Calculated properties

Compound & Symmetry & System & Method & Remark & Result \\
\hline
CCHCCHC adsorbed on Ru(0001) with an O precoverage of 9.8 nm⁻² & - & periodic surface cell of 1.02 square nanometres & rev-vdW-DF2 & the layer rearranges into a higher form than its reference, and a lower one may exist & net Bader charge on the adsorbate -0.90 e; work function change on adsorption -0.64 eV; highest harmonic wavenumber of the adsorbate 3048 cm-1 \\
SiO2(101) surface in the α-cristobalite phase with a silanol number of 4.9 OH/nm² (single silanols) & - & etch step (*O)2Si(OH)2 + H2O(g) → (*O)Si(OH)3 + *OH (H2O breaking the Si-O back bond; once the site has reacted with 1 H2O), lateral cell size: 1.63 nm² & transition-state theory on RPBE//r²SCAN+rVV10 & r2SCAN+rVV10 missed its lab check on barriers; a higher saddle may lie on the way & log10 of the rate of crossing the barrier in s⁻¹ (from the gas at 1 Torr, per free site, 250 °C) -9.8; log10 of the rate of crossing the barrier in s⁻¹ (from the gas at 1 Torr, per free site, 600 °C) -5.3; log10 of the rate constant of crossing the barrier in s⁻¹ (from the adsorbed state, 25 °C) -12.8; log10 of the rate constant of crossing the barrier in s⁻¹ (from the adsorbed state, 250 °C) -2.2; log10 of the rate constant of crossing the barrier in s⁻¹ (from the adsorbed state, 600 °C) 3.4 \\
gallium zinc oxide (amorphous, 1 Ga per 2 Zn) & - & Zn atom (neighbours O at 1.92, 1.92, 2.02 and 2.32 Å; nearest metal Ga at 2.87 Å; 2.09 Å from the defect) at an O vacancy (charge +1; the missing O was bonded to 4 Zn; nearest metals Zn at 1.7 Å, Zn at 2.1 Å, Zn at 2.1 Å, Zn at 2.6 Å and Zn at 3.2 Å) & r2SCAN meta-GGA & a learned potential made the glass; this form is never the stable one in HSE06 & net s spin on the atom (in its PAW sphere) 0.002 electrons; net p spin on the atom (in its PAW sphere) 0.009 electrons; net d spin on the atom (in its PAW sphere) 0.017 electrons \\
tetragonal PbTiO3(001) thin film (space group P4mm) with platinum (001) top and bottom electrodes shorted together & - & 25 cation planes thick, ending in PbO, fcc Pt strained to fit the film, abrupt single-domain model, planes counted from the interface that the polarization points away from & r²SCAN+rVV10 & not checked against measurements & out-of-plane polar cation-anion offset in cation plane 13 0.46 Å; out-of-plane polar cation-anion offset in cation plane 14 0.33 Å; out-of-plane polar cation-anion offset in cation plane 15 0.46 Å; out-of-plane polar cation-anion offset in cation plane 16 0.33 Å; out-of-plane polar cation-anion offset in cation plane 17 0.46 Å; out-of-plane polar cation-anion offset in cation plane 18 0.33 Å \\
pyridine adsorbed on amorphous InGaZnO4 with 6.9 OH per nm² & - & 0.86 intact molecules per nm² & rev-vdW-DF2//r²SCAN+rVV10 & not checked against measurements; one small patch, and a learned potential made the glass; the surface is metastable, as it has a lower form; a bond of the surface opens & adsorption energy (negative if bound) -1.01 eV \\
substrate-free 1L h-BN with one adsorbed O atom & - & - & dielectric-dependent range-separated hybrid r²SCAN & a charge is only barely stable; such values missed their lab check & transition level above valence band (-1/-2) 7.70 eV; transition level relative to the vacuum level (-1/-2) -0.15 eV \\
zinc-blende GaP & F-43m & Ti on Ga's site, charge +1, no free-carrier scattering, 1e20 defects/cm³ & r²SCAN + T-matrix and Boltzmann transport & this method missed its lab check on dopants that give free carriers; the defect's scattering is probably a little low & lattice thermal conductivity at 300 K (with only the defect's force-constant change) 50.2 W/(m K) \\
diamond cubic Si & - & Fe_{Si}, charge -1, spin 5/2, about Td symmetry, nucleus: Si with 3 Si at 2.34 Å and 1 Fe at 2.39 Å, 2.39 Å from the atom with the most spin, mean of 4 alike & DD-PBE0 on HSE06 geometries & - & net spin on the atom (in its Voronoi cell) 0.142 electrons \\
amorphous HfO2 with 6.7 OH per nm² & - & reaction [C6H5N]H* + Hf(NEtMe)4 → [C6H5N]Hf(NEtMe)3* + HNEtMe (Hf(NEtMe)4 = tetrakis(ethylmethylamido)hafnium) at a full inhibitor layer of aniline (bound by aniline + OH* → C6H6N* + H2O; 4.2 per nm²), 1.19 nm² cell & optB88-vdW//r²SCAN+rVV10 & not checked against measurements; one patch of a glass that a learned potential made & reaction energy (from the separated reactants to the adsorbed products) 1.32 eV; reaction energy (from the separated reactants to the separated products) 0.89 eV \\
C in place of one Si atom 4.2 Å below the Ru/Si-terminated CsCl-type RuSi(110) surface & - & C relaxes off the site & rev-vdW-DF2 & this method missed its lab check on pure metals & substitution energy (C taken from gaseous CH4 minus 2 H2, Si returned to solid Si) 4.01 eV \\
p(2×1)-O/Mo(110) (0.5 ML, threefold hollow) & - & C atom (in CH3; bonded to 3 H, and to 3 Mo of the surface) of reacted AlMe2Cl (split into CH3AlCl (on Mo and O) and CH3 (on Mo)), at a coverage of 0.89/nm² & r²SCAN ΔSCF on r²SCAN+rVV10 geometries & its lab check passed, but had no case like this; other products may be lower & core-level C 1s binding energy (from the Fermi level, calibrated to one measured line) 283.73 eV \\
CH3* + O* → CH2* + OH* on Ir(211) & - & - & optB88-vdW//rev-vdW-DF2 & not checked against measurements & reaction energy (each species adsorbed separately) -0.16 eV \\
D022 Al3Ti & I4/mmm & DFT-r2SCAN optimised crystal structure & r²SCAN + Boltzmann transport with a constant relaxation time & this method missed its lab check on Hall coefficients for a constant mean free path; a component's sign depends on the scattering that is assumed & ordinary weak-field Hall coefficient at 295 K (negative if electron-like) (field along a) -0.247 ×10⁻¹⁰ m³/C; ordinary weak-field Hall coefficient at 295 K (negative if electron-like) (field along c) 1.40 ×10⁻¹⁰ m³/C; ordinary weak-field Hall coefficient at 295 K (negative if electron-like) (averaged over directions) 0.300 ×10⁻¹⁰ m³/C \\
N-for-O substitution in amorphous Ga-Zn oxide with 2 Ga to every 1 Zn & - & Ga–O bond distances of 1.85, 1.90 and 1.90 Å at this oxygen site before the defect is introduced & DD-PBE0 & a learned potential made the glass; not checked against measurements, and a related check on crystals missed; a single hole may be bound too weakly; one site in one model & transition level below conduction band (+1/0) 1.91 eV; transition level below conduction band (0/-1) 2.34 eV; transition level above valence band (+1/0) 2.72 eV; transition level above valence band (0/-1) 2.29 eV \\
4H-SiC & P63mc & In_{C}, 4H phase, 1×10²⁰ defects/cm³ on C h sites, +2 charge state, spin moment 3 μB each, excluding scattering by free carriers & PBEsol (partly with r²SCAN force constants) + T-matrix and Boltzmann transport & the same calculation in r2SCAN missed its lab check on dopants that give free carriers; leaves out scattering by the defect's spin or reorientation; from a small supercell, whose images affect the defect strongly & mean phonon-defect scattering rate from the mass change alone (2 THz) 1.5 ns⁻¹; mean phonon-defect scattering rate from the mass change alone (3 THz) 12 ns⁻¹; mean phonon-defect scattering rate from the mass change alone (4 THz) 95 ns⁻¹; mean phonon-defect scattering rate from the mass change alone (6 THz) 230 ns⁻¹; mean phonon-defect scattering rate from the mass change alone (8 THz) 71 ns⁻¹; mean phonon-defect scattering rate from the mass change alone (12 THz) 82 ns⁻¹ \\
gaseous Mo(NtBu)2(NH2)2 & - & name: diamidobis(tert-butylimido)molybdenum & PBE0-D3(BJ)//ωB97X-D3(BJ) & not checked against measurements & vertical ionization energy 7.69 eV; adiabatic ionization energy 7.21 eV; adiabatic electron affinity 0.29 eV; anion vertical detachment energy 1.58 eV \\
dissociation of adsorbed CH3C(CH2)OH into adsorbed CH2C(CH2)OH and H on Cu(111) & - & - & optB88-vdW//rev-vdW-DF2 & not checked against measurements & reaction energy (each species adsorbed separately) 0.50 eV \\
bare α-Al2O3 (0001) substrate & - & surface Al atom (bonded to 3 O, and to F of the adsorbate; 0.5 Å above the adsorbate-free surface's top heavy atom; one of 2 alike) beside reacted WF6 (split into F4W (on Al and O) and 2 × F (on Al)), at a coverage of 0.73/nm² & PBEsol ΔSCF on r²SCAN+rVV10 geometries & its lab check passed, but had no case like this; its calibration, in a metal, may not carry over; other products may be lower & core-level Al 2p3/2 binding energy (from the vacuum level of the adsorbate-free surface, calibrated to one measured line) 78.36 eV \\
cleavage of free RuBr2(CO)4⁺ into RuBr(CO)4 and Br with the charge retained on the Br fragment & - & - & ωB97M-V//ωB97X-D3(BJ) & not checked against measurements & dissociation energy at 0 K 5.75 eV \\
Rh & Fm-3m & free-standing 0.64 nm diameter [100] nanowire, 9 atoms per repeat, 300 K, current along the wire & PBEsol + non-self-consistent spin-orbit coupling on rescaled r²SCAN geometries & not checked against measurements; functionals differ widely on its moments; very sensitive to the Fermi level & ballistic conductance (Fermi level shifted by -0.2 eV) 4.61 G₀; ballistic conductance (Fermi level shifted by -0.1 eV) 4.30 G₀; ballistic conductance (Fermi level shifted by +0.1 eV) 3.05 G₀; ballistic conductance (Fermi level shifted by +0.2 eV) 4.23 G₀ \\
HCN* → CN* + H* on the Al-terminated θ-CuAl2(001) surface & - & - & harmonic transition-state theory on RPBE//rev-vdW-DF2 & the surface itself rearranges & log10 of the forward rate constant in s⁻¹ (200 °C) 4.7; log10 of the forward rate constant in s⁻¹ (300 °C) 6.3; log10 of the forward rate constant in s⁻¹ (400 °C) 7.5; log10 of the backward rate constant in s⁻¹ (300 °C, per site at unit coverages) 7.9; log10 of the reaction probability per collision from the gas (300 °C) -1.5 \\
N-for-O substitution in amorphous In-Zn oxide with 1 In to every 1 Zn & - & averaged over sites & HISS & a learned potential made the glass; not checked against measurements, and a related check on crystals missed; a single hole may be bound too weakly & transition level below conduction band (+1/0) 1.02 eV; transition level below conduction band (0/-1) 0.77 eV; transition level above valence band (+1/0) 1.84 eV; transition level above valence band (0/-1) 2.09 eV \\
ZnMe2 adsorbed on hydroxylated bixbyite In2O3(111), with 3.4 bridging OH per nm² & - & 0.56 intact molecules per nm² & r²SCAN+rVV10 & at best metastable, as a reacted form is lower in r2SCAN+rVV10 & shortest bond from adsorbate Zn to surface O 2.13 Å; largest change in Zn-C bond length on adsorption 0.072 Å \\
the reaction Mo(NH2)Cl4* → MoCl4* + NH2* on Mo/N-terminated β-Mo2N(001) & - & - & RPBE//rev-vdW-DF2 & - & activation barrier from the adsorbed reactant 0.96 eV \\
bare TiN(100) versus amorphous SiO2 with 4.1 OH per nm² & - & initial uptake of tricarbonyl(trimethylenemethane)ruthenium after the inhibitor ethanol (100 Pa; a layer with a one-molecule gap in each cell wherever it stays), precursor at 10 Pa & transition-state theory on r²SCAN+rVV10 (no better than guessing on published processes) & this method missed its lab check on sticking probabilities; first steps on ideal surfaces, not a film's selectivity; one patch of a glass that a learned potential made; the limits are for a further step that takes 1 s or no time; the reference surface relaxed to a lower form; the slab has a lower form; this approach missed its lab check on selectivity; uptake on TiN(100) may be too low & lower limit of log10 of the uptake rate on TiN(100) over that on SiO2 (150 °C) -19.6; lower limit of log10 of the uptake rate on TiN(100) over that on SiO2 (250 °C) -18.1; lower limit of log10 of the uptake rate on TiN(100) over that on SiO2 (350 °C) -17.1; upper limit of log10 of the uptake rate on TiN(100) over that on SiO2 (150 °C) -10.5; upper limit of log10 of the uptake rate on TiN(100) over that on SiO2 (250 °C) -7.2; upper limit of log10 of the uptake rate on TiN(100) over that on SiO2 (350 °C) -4.1 \\
SiHCl3(a) → SiCl3(a) + H(a) on NiSi(111)-Ni/Si & - & - & RPBE//rev-vdW-DF2 & - & energy of the transition state relative to the gas-phase reactant 0.72 eV \\
gas-phase dissociative electron attachment e⁻ + SiCl2(NMe3) → SiCl(NMe3) + Cl⁻ & - & - & ωB97M-V//ωB97X-D3(BJ) & not checked against measurements & thermochemical threshold energy at 0 K 0.97 eV \\
β-Si3N4(0001) with 6.0 F and 6.0 NH per nm² & - & ligand transfer F* + BCl3 → Cl* + BFCl2, which hands Cl to a top Si atom (originally bonded to 3 N and 1 F), 1.50 nm² cell & ωB97M-V//r²SCAN+rVV10 with a CCSD(T) cluster correction & r2SCAN+rVV10 missed its lab check on barriers & activation barrier (from the adsorbed state) 1.71 eV; transition-state energy (relative to the separated reactants) 1.31 eV; reverse barrier (from the adsorbed products) 1.55 eV; overall barrier (largest rise from any state to a later one, desorption included) 1.71 eV \\
wurtzite GaN & P63mc & Sn on Ga's site next to interstitial H, charge 0, atom: Sn with 1 H at 1.82 Å and 4 N at 2.08 to 2.11 Å, part of the defect & r²SCAN ΔSCF & such values missed their lab check, which had only other elements & core-level Sn 3d binding-energy shift (relative to Sn on Ga's site at charge +1) -0.96 eV; initial-state part of the Sn 3d shift (relative to Sn on Ga's site at charge +1) -0.91 eV; final-state (screening) part of the Sn 3d shift (relative to Sn on Ga's site at charge +1) -0.05 eV \\
MgF2 (110) surface & - & reaction Mg* + F* + SiH4(g) → MgH* + SiH3F(g) at a top Mg atom (originally bonded to 5 F), in-plane supercell area: 1.58 nm2 & RPBE//r²SCAN+rVV10 & not checked against measurements; a state may be metastable & reaction energy of the ligand's uptake 1.20 eV \\
gas-phase ion-pair formation e⁻ + tBuCHO → (CH3)2CCHO⁺ + CH3⁻ + e⁻ & - & parent molecule: 2,2-dimethylpropanal & PBE0-D3(BJ)//ωB97X-D3(BJ) & not checked against measurements & thermochemical threshold energy at 0 K 11.34 eV \\
gas-phase ligand exchange MoO2Br2 + Al(N(CH3)2)3 → MoO2(N(CH3)2)Br + Al(N(CH3)2)2Br & - & - & ωB97X-D3(BJ) & - & Mo-Br distance (reacting bond in the first reactant) 2.38 Å; Mo-Br Mayer bond order (reacting bond in the first reactant) 1.03; Hirshfeld charge on the Mo in the first reactant 0.83 e; Al-N distance (reacting bond in the second reactant) 1.78 Å; Al-N Mayer bond order (reacting bond in the second reactant) 1.11; Hirshfeld charge on the Al in the second reactant 0.58 e \\